## Nb2 Zn1 Zr2 (space group I4/mmm, No. 139)
DFT-r2SCAN results
mass per unit volume: 7.502 g cm⁻³
average nearest-neighbour interatomic distance: 2.868 Å
unit-cell parameter a: 3.371 Å
lattice constant c: 16.90 Å
average Zn-site bond length (8 nearest neighbors): 2.915 Å